- clean (100)-oriented tungsten surface, one impact of a neutral 25 eV He atom, incident along the normal, on a line that passes 1.86 Å from W at the top and 1.99 Å from W at the top, slab at 0 K: r2SCAN+rVV10 on r2SCAN geometries (remark: not checked against measurements; one trajectory, not a mean) ΔE_lasting = E(relaxed slab with He) + E(whatever left it, at rest) − E(untouched slab) − E(free He) 6.14 eV
- restructured a-Si3N4 with NH2 and NH, one impact of a neutral 25 eV Ne atom, incident along the normal, aimed at a point 0.1 Å from the highest Si atom, on a line that passes 0.60 Å from H 0.7 Å above the top and 0.66 Å from N at the top, slab at 0 K: r²SCAN (remark: not checked against measurements; a longer run might end differently; one trajectory, not a mean; a learned potential made the glass) energy of the relaxed post-impact slab and all outgoing species at rest, relative to the initial slab plus the isolated projectile 6.46 eV
- HfO2(-111) (monoclinic, fluorinated, 18.3 F/nm²), one impact of a neutral 25 eV Ar atom, incident at 30° from the normal, on a line that passes 1.72 Å from F 1.0 Å above the top and 1.09 Å from Hf 0.5 Å below the top, slab at 0 K: RPBE on r2SCAN geometries (remark: not checked against measurements; one trajectory, not a mean) energy of the relaxed post-impact slab and all outgoing species at rest, relative to the initial slab plus the isolated projectile 1.26 eV
- bare Si(100), with buckled dimers (p(2×2)), one impact of a neutral 25 eV Br atom, incident along the normal, aimed at a point 0.1 Å from the highest Si atom, on a line that passes 0.10 Å from Si at the top and 1.82 Å from Si 1.4 Å below the top, slab at 0 K: r²SCAN (remark: not checked against measurements; not converged with the k-mesh; one trajectory, not a mean) ΔE_lasting = E(relaxed slab with Br) + E(whatever left it, at rest) − E(untouched slab) − E(free Br) 2.33 eV
- α-cristobalite SiO2(101) with 4.9 single silanols per nm², after adding 4.9 HCl per nm², one impact of a neutral 25 eV Ar atom, incident along the normal, on a line that passes 1.69 Å from H 0.7 Å above the top and 1.79 Å from O at the top, slab at 0 K: PBEsol on r2SCAN geometries (remark: not checked against measurements; a longer run might end differently; one trajectory, not a mean; too near zero to tell its sign) energy of the relaxed post-impact slab and all outgoing species at rest, relative to the initial slab plus the isolated projectile 0.05 eV